{"formula": "low-density amorphous structure of InGaZnO₄ at 5.53 grams per cubic centimetre", "case": "Ga atom (bonded to 4 O at 1.84 to 1.90 Å), pristine structure from quench run 3", "xc": "LAK on r²SCAN geometries", "remark": "such values missed their lab check; a learned potential made the glass", "gallium-71 quadrupolar coupling C_Q [MHz]": -15.9}
{"formula": "Nb", "sg": "Im3̄m", "case": "substrate-free layer, 0.67 nm thick, parallel to the (111) plane, d = 7 ML, current parallel to [12̄1], T = 300 K", "xc": "PBEsol on rescaled r²SCAN geometries", "remark": "not checked against measurements; functionals differ widely on its moments", "ballistic conductance normalised to width [G₀/nm]": 6.01, "ballistic conductance per unit cross-sectional area [×10¹⁵ S/m²]": 0.702, "ratio of ballistic conductance per cross-sectional area to that of the bulk": 0.365, "electrical conductivity normalized to the bulk value for the same constant relaxation time": 0.211}
{"formula": "otherwise clean Si(001)-2×1", "case": "reaction In(CH3)2* → InCH3* + CH3* (decomposition of an adsorbed fragment; the group's CH3 moves to a surface Si atom that is three or more bonds from its site, and its In atom bonds to a surface Si atom that is two bonds from its site) at the two atoms of one dimer (Si-In(CH3)2 and Si-CH3), 2.36 nm² cell", "xc": "transition-state theory on r²SCAN+rVV10", "remark": "this method missed its lab check on barriers; the path was followed in a higher electronic state; the surface rearranged as it relaxed", "lg(k/s⁻¹) at 400 °C": 11.0, "lg(k/s⁻¹) at 600 °C": 11.4, "lg(k/s⁻¹) at 800 °C": 11.7, "lg(k/s⁻¹) at 1000 °C": 11.8}
{"formula": "alpha-Al2O3", "sg": "R-3c", "case": "interstitial Mo, in its lowest form at each charge", "xc": "r²SCAN", "remark": "not checked against measurements", "ΔV_rel (q = +1, EF = EV) [Å³]": 18.7, "relaxation volume in charge state +1 with the Fermi level at the conduction band minimum [Å³]": 26.6}
{"formula": "the aqueous cleavage of the Ga-P bond of Ga(OH)2(H2O)-PH2 (a cluster model of GaP) by HF", "case": "4 further explicit waters, etchant at 1 mol/L, a path on which the metal first binds the new group", "xc": "PBE0-D3(BJ)/SMD//B3LYP-D4", "remark": "this method missed its lab check; the change with temperature is unreliable; the metal has fewer neighbors than in many solids, so may react far more easily than its film; the metal may hold too few waters; ωB97M-V's barriers on metals are below measured ones", "log10 of the reaction rate per bond in 1/s from the Eyring equation at 80 °C with 1 M etchant": 2.0}
{"formula": "SF6 adsorbed on Ru(0001), with a quarter layer of O in hcp hollows (2×2)", "case": "coverage 0.99 per nm², reacted: split into SF3 (unbound) and 3 × F (on Ru), 3 S-F bonds opened", "xc": "rev-vdW-DF2", "remark": "not checked against measurements; other products may be lower", "reactive adsorption energy E_ads vs. gas-phase adsorbate (more negative = stronger binding) [eV]": -2.20}
{"formula": "dissociation of adsorbed NHNH into adsorbed NHN and H on the N/Ti-terminated TiN(100) surface", "xc": "optB88-vdW//rev-vdW-DF2", "remark": "not checked against measurements", "energy of reaction with all species adsorbed separately [eV]": 0.84}
{"formula": "amorphous ternary oxide containing indium and gallium in a mole ratio of 1 to 2", "case": "In atom (neighbours O at 2.05, 2.05, 2.07 and 2.16 Å; nearest metal Ga at 3.15 Å; 2.72 Å from the defect) at an O vacancy (charge +1; the missing O was bonded to 2 In and 1 Ga; nearest metals Ga at 1.9 Å, In at 2.7 Å, Ga at 3.0 Å, Ga at 3.2 Å and In at 3.2 Å)", "xc": "HSE06 on r²SCAN geometries", "remark": "not checked against measurements; a learned potential made the glass; it may ionize in a larger cell; this method's Ga and In couplings were 30 to 70% too small in two measured radicals; the isotropic part lacks core polarization; this form is never the stable one in HSE06", "isotropic hyperfine constant A_iso of ¹¹⁵In [MHz]": 46.9, "principal value of A(¹¹⁵In) with the smallest magnitude [MHz]": 45.8, "intermediate-magnitude principal value of the ¹¹⁵In hyperfine tensor [MHz]": 45.9, "largest-magnitude principal value of the ¹¹⁵In hyperfine tensor [MHz]": 49.0}
{"formula": "bilayer of a-HfO₂ on top of a-InGaZnO₄", "case": "In atom (bonded to 5 O at 2.08 to 2.18 Å; 2.6 Å from the defect's centre; 4.5 Å into the amorphous InGaZnO4 from the interface) at an O vacancy (charge 0; 5.2 Å into the amorphous InGaZnO4 from the interface) in a stack", "xc": "PBEsol ΔSCF on HSE06 geometries", "remark": "atoms' shifts narrowly missed their lab check; one small model of the interface", "In 3d chemical shift from the average binding energy in the bulk-like region of the amorphous InGaZnO₄ in the absence of the defect [eV]": 0.05, "In 3d initial-state shift with respect to the average binding energy in the interior of the amorphous InGaZnO₄ without the defect [eV]": 0.12, "core-hole screening part of the indium 3d XPS peak shift from the mean position inside the defect-free amorphous InGaZnO₄ layer [eV]": -0.07}
{"formula": "unsupported (001) nanosheet comprising 6 cationic layers of orthorhombic Pca21-Hf₀.₅Zr₀.₅O₂", "case": "polar axis along c, alternating Hf and Zr planes, 1 NH₂⁻ adsorbed on the positive surface and 1 H⁺ on the negative surface per 26 Å² cell", "xc": "r²SCAN+rVV10", "remark": "not checked against measurements", "average bond length d_avg of O coordinated to 2 metal atoms at the surface with negative polarization charge [Å]": 2.01, "average Bader charge of O bonded to 2 cations at the negative polar face [e]": -1.24, "average bond length d_avg of O coordinated to 3 metal atoms at the surface with negative polarization charge [Å]": 2.17, "average Bader charge of O bonded to 3 cations at the negative polar face [e]": -1.35, "mean bond length ⟨d⟩ between OH and its 2 cation neighbours on the face with negative bound charge [Å]": 2.18, "Bader charge averaged over OH species bonded to 2 cations at the surface with negative bound charge [e]": -0.68}
{"formula": "5-layer stack of MoS2 in AbA BcB CaC AbA BaB stacking", "case": "stacking notation starts at the bottom, capitals mark anions", "xc": "optB86b-vdW", "remark": "not checked against measurements", "site-averaged electrostatic potential difference φ_2 − φ_1 (layers indexed bottom to top) [mV]": -50.5, "site-averaged electrostatic potential difference φ_3 − φ_2 (layers indexed bottom to top) [mV]": -59.6, "site-averaged electrostatic potential difference φ_4 − φ_3 (layers indexed bottom to top) [mV]": -59.8, "site-averaged electrostatic potential difference φ_5 − φ_4 (layers indexed bottom to top) [mV]": -9.2}
{"formula": "HfO₂", "sg": "P2₁/c", "case": "baddeleyite-type, a < b < c setting, β = 100°, isotropic in-plane tensile strain in (010), stress-free along the normal", "xc": "PBEsol", "remark": "not checked against measurements; in r2SCAN an instability sets in before the peak", "theoretical strength σth under biaxial loading (first maximum of true stress vs. strain) [GPa]": 15.9, "in-plane equibiaxial strain ΔL/L0 at the stress peak [%]": 6.6}